Computed values

Formula  Space group  System  Theory  Result
V-Cr-Ir-Zn compound V$_2$CrIr$_4$Zn  P4/mmm  -  r2SCAN  formation energy from the elements -0.43 eV/atom
TlCuZnSe2  I-4m2  -  HSE06  computed direct band gap 1.67 eV
Mn-Os compound Mn$_3$Os  Immm  -  r2SCAN  formation energy from the elements -0.08 eV/atom
Th-Re-Os compound Th$_2$ReOs$_3$  P6$_3$/mmc  -  r2SCAN  bulk modulus B 213 GPa
YAu$_2$Si$_2$ (yttrium gold silicide)  I4/mmm  nonmagnetic calculation  r2SCAN  density ρ 9.74 g/cm3; cohesive energy of the solid 4.66 eV/atom; electronic density of states at the Fermi level N(E$_F$) 0.231 per eV per atom
RbTi2O3N  P-1  -  r2SCAN+rVV10  average volume per atom 14.7 Å3/atom
iron tetrafluoride (FeF$_4$)  P$\bar{4}$2$_1$m  -  r2SCAN+U  net magnetization 0.00 μ_B/atom
Ni-In compound Ni$_3$In$_2$  P6$_3$/mmc  -  derived from the RPA on formation and cohesion (on PBEsol's orbitals)  RPA formation energy of the compound per In atom -0.41 eV
CoNi14In7  Amm2  compare: mixture  RPBE  RPBE band gap 0.00 eV
Li$_2$TiN$_2$ (lithium titanium nitride)  Pmma  -  HSE06  average volume per atom 10.5 Å3/atom
P6S3  C2/c  -  r2SCAN+D4  net magnetization 0.00 μ_B/atom
FeBrF2  P4/nmm  -  r2SCAN+rVV10  net magnetization 0.00 μ_B/atom